optB86b-vdW gives SrZnInGa2 [Imm2] a density of states within about 0.2 eV of the Fermi level of 0.282 states/eV per atom. DFT (r2SCAN) predicts that LaMg₄Y [F-43m, No. 216] (-4.5% (110) biaxial strain, out-of-plane dimension fixed) (remark: without LO-TO splitting) has a top optical phonon of 363 cm-1. DFT (PBEsol) gives WRuSi2 [P-6m2] an elastic constant C13 of 199.5 GPa, an elastic constant C33 of 409.9 GPa, an elastic constant C44 of 174.4 GPa, a Drude plasma energy (mean over directions) of 4.320 eV, a Drude plasma energy (in the basal plane) of 4.884 eV and a Drude plasma energy (along c) of 2.880 eV. DFT (PBEsol) gives AsBaK [F-43m, No. 216] a calculated band gap of 0.9 eV. hybrid DFT (HSE06) predicts that Cd₃S₂Te₄Zn₃ [P3m1, No. 156] has a calculated band gap of 0.9 eV. GW (G₀W₀@HSE06) predicts that beta-cristobalite AlPO4 [F-43m] has a calculated band gap of 9.2 eV. Experimentally, AlPO4 (phase not stated) has an optical gap of 8.1 eV. Stillinger-Weber (force field) predicts that ordered HgSe₀.₁₂₅Te₀.₈₇₅ [P-4m2, No. 115] has a volume of 33 Å³/atom. DFT (PBEsol) predicts that GdOSi [C2/m, No. 12] (under uniaxial strain of -2% in the [11-20] direction) has a longest distance from Si to its first shell of neighbours of 2.399 Å and a mean transverse strain of 0.552 %. evGW0@PBEsol predicts that AlAu₃Ga₂O₆ [C2/m, No. 12] has a calculated smallest direct gap of 1.560 eV. DFT (PBEsol) gives AuCsKP [P2₁/m, No. 11] (1 GPa) a lowest optical phonon at the zone centre (negative if imaginary) of 39.30 cm⁻¹. DFT (r2SCAN) gives BaLaTe₂ [R-3m, No. 166] (-1% equibiaxial strain in (0001)) a lattice constant a of 4.681 Å, a lattice constant c of 24.02 Å, a density of 5.807 g/cm³, a mean distance to the nearest neighbour of 3.319 Å, a shortest distance from La to its first shell of neighbours of 3.272 Å and a longest distance from La to its first shell of neighbours of 3.272 Å. DFT (PBEsol) gives LuPd₂Sn [Fm-3m, No. 225] (applied [001]–[110] shear of +0.75%) (remark: without LO-TO splitting) a top optical phonon of 140 cm-1. DFT (PBEsol) gives Ga4AlAsSb4 [R3m] a density of states within about 0.2 eV of the Fermi level of 0.035 states/eV per atom. DFT (PBEsol) predicts that Al₂Ga₅InP₈ [R3m, No. 160] has an energy of formation of -0.4 eV/atom. optB88-vdW gives AgAl₄Cu₂Ir [P3m1, No. 156] a density of states within about 0.2 eV of the Fermi level of 0.230 states/eV per atom. DFT (PBEsol) predicts that Mn₂Se₄Sn [P2/m, No. 10] (remark: doubtful: it relaxed to a cell whose proportions differ from the given one's by over 8%) has a calculated band gap of 0.0 eV. DFT (PBEsol) gives Al2AsSb [P-4m2] (-1.2% biaxial strain in the (001) plane) an energy relative to the unstrained cell of 2.244 meV/atom and a mean in-plane stress, positive in tension of -1.147 GPa. DFT (PBEsol) gives CdMg₅O₈Zn₂ [P4/mmm, No. 123] (remark: without LO-TO splitting) a top optical phonon of 637 cm-1. optB86b-vdW gives TiNb2WP4 [Pmm2] a density of states within about 0.2 eV of the Fermi level of 0.316 states/eV per atom. mBEEF gives CoNiZr₄ [I422, No. 97] a volume of 18 Å³/atom. DFT (PBEsol) gives BaCa₂O₄Zn [Cmmm, No. 65] a transverse speed of sound in a polycrystal of 2.446 km/s and an elastic Debye temperature of 339.2 K. optB88-vdW predicts that Ta2NbAl9 [Fmmm] has a density of states within about 0.4 eV of the Fermi level of 0.183 states/eV per atom. hybrid DFT (HSE06) predicts that A15 Mo3Sn [Pm-3n] has a volume of 16 Å³/atom. MS0 predicts that AsGa₃InP₃ [R3m, No. 160] (-0.5% equibiaxial strain in (0001)) has a volume of 22 Å³/atom.